Q: What does r2SCAN give for Mg2 N3 Nb1 (Cmc2<sub>1</sub>)?
A: The net magnetization is 0.00 Bohr magnetons per atom.

Q: What does r2SCAN give for Ba1 Na1 O6 Ta2 (P6<sub>3</sub>/mmc)?
A: The average volume per atom is 13.6 A^3/atom.

Q: What does r²SCAN+rVV10 give for Fe1 K4 O3 (R3)?
A: The maximum magnetic moment on an individual atom is 3.09 Bohr magnetons, the net magnetization is 0.29 T and the FM stabilisation energy against the most favourable competing order is 1 meV per magnetic atom.

Q: What does LAK give for K2SrP6 (P-6m2)?
A: The net magnetization is 0.00 Bohr magnetons per atom.

Task: estimate the r2SCAN result for rutile germania.
Answer: density 6.22 g/cm3 and atomization energy per atom 5.00 eV atom⁻¹
In experiments on GeO2 (P42/mnm), the density is 6.239 g/cm³ (tetragonal, 298 K) and the cohesive energy is 340.9 kcal/mol (rutile).

Task: estimate the PBE result for Cr3 Na1 O8 (C2/m).
Answer: density 3.06 g/cm3, signed distance to the hull of all other phases (positive above) -37 meV per atom and atomization energy per atom 5.10 eV atom⁻¹

Q: What does r2SCAN give for Ag1 K1 Lu2 Se4 (Imma)?
A: The heat of formation is -1.61 eV atom⁻¹.

Task: estimate the PBE result for HfIrSi (P-62m) (compare: structure).
Answer: volume per atom (PBE) 15.89 A^3/atom and ΔE<sub>f</sub> (PBE) -1.045 eV atom⁻¹

Q: What does r2SCAN give for Mn2Ga3 (P4/m)?
A: The G is 57 GPa and the Young's modulus of elasticity is 141 GPa.

Q: What does r²SCAN+D4 give for carbon tetraiodide (I-42m)?
A: The lattice energy U<sub>L</sub> is 82.3 kJ/mol.

Task: estimate the r²SCAN+rVV10 result for Ag1 Cd2 Cs1 I6 (P2<sub>1</sub>).
Answer: heat of formation -0.79 eV atom⁻¹

Q: What does r²SCAN+rVV10 give for Ag1 Cs2 Se4 Ta1 (Imm2)?
A: The heat of formation is -1.12 eV atom⁻¹.

Q: What does PBE give for Li2CoAl2 (I4/mmm)?
A: The density is 2.91 g/cm3, the signed distance to the hull of all other phases (positive above) is 39 meV per atom, the atomization energy per atom is 3.32 eV atom⁻¹ and the N(E<sub>F</sub>) is 0.39 per eV per atom.

Task: estimate the r2SCAN result for B2 Be1 C2 (Pmmn).
Answer: average volume per atom 7.8 A^3/atom

Task: estimate the r2SCAN result for Ag1 Te3 (P2<sub>1</sub>/c).
Answer: heat of formation 0.05 eV atom⁻¹

Task: estimate the r²SCAN+U result for Cu2NiAlO4 (P2/m).
Answer: G 63.4 GPa and Young's modulus of elasticity 169 GPa